Calculated properties

Co2GeSi (space group P2_1, monoclinic), +0.75% uniaxial strain along [100]
functional: r2SCAN meta-GGA
unit-cell parameter a: 4.511 Å
lattice constant b: 4.468 Å
lattice parameter c: 4.480 Å
D_calc: 8.041 g/cm³
mean nearest-neighbour (NN) spacing: 2.321 Å
shortest Ge–neighbor distance in the first coordination shell: 2.352 Å

tantalum niobium arsenide Ta2Nb3As5 (space group C2/m, monoclinic)
functional: r2SCAN meta-GGA
density of electronic states g(E) within roughly 0.2 eV on either side of the Fermi level: 0.544 states/eV per atom